Simulation summary

Compound	System	Functional	Remark	Result
β-Si3N4 (0001) surface with NH2 and NH densities of 6.0 and 6.0 nm⁻², respectively	reaction N-H* + Si2Cl6 → N-Si(SiCl3)Cl2* + HCl (first ligand exchange; SiCl3 = trichlorosilyl), 1.50 nm² slab cell	RPBE//r²SCAN+rVV10	r2SCAN+rVV10 missed its lab check on barriers	activation energy with respect to the adsorbed reactant 0.70 eV; apparent activation energy (TS relative to the separated reactants) 1.53 eV
hydroxylated (010) surface of β-Ga2O3 with terminal and bridging OH densities of 5.8 and 5.8 nm⁻², respectively	reaction O-H* + InMe2(dmp) → O-InMe(dmp)* + CH4 (first ligand exchange; dmp = 3-dimethylaminopropyl), 1.37 nm² slab cell	ωB97M-V//r²SCAN+rVV10	r2SCAN+rVV10 missed its lab check on barriers; a higher saddle may lie on the way; a lower path may exist	activation energy with respect to the adsorbed reactant 0.93 eV; apparent activation energy (TS relative to the separated reactants) -0.06 eV; energetic span of the reaction path, desorption included (largest rise from any state to a later one) 0.93 eV